First-principles data

| compound | system | functional | remark | O 1s binding energy (referenced to the vacuum level of the adsorbate-free surface, calibrated to one measured line) [eV] | O 1s core-level shift with respect to the substrate line [eV] |
|---|---|---|---|---|---|
| amorphous HfO₂ bearing 6.7 OH groups per square nanometer | surface O atom (bonded to H and Hf, and to Ti of the adsorbate; 0.3 Å below the adsorbate-free surface's top heavy atom) beside intact adsorbed Ti(OMe)4, surface coverage 0.84 nm⁻² | PBEsol ΔSCF on r²SCAN+rVV10 geometries | its lab check passed, but had no case like this; one small patch, and a learned potential made the glass; a bond of the surface opens | 536.24 | 1.73 |